Calculated properties

Q: What does r²SCAN+D3(BJ) give for tetragonal CdInGaSnAs<sub>4</sub> (space group I-4) (remark: doubtful: it includes the strain energy of another functional's geometry)?
A: The E<sub>mix</sub> (ref. CdIn<sub>2</sub>SnAs<sub>4</sub> and CdGa<sub>2</sub>SnAs<sub>4</sub>, both I-42m) is -2.700 meV/atom.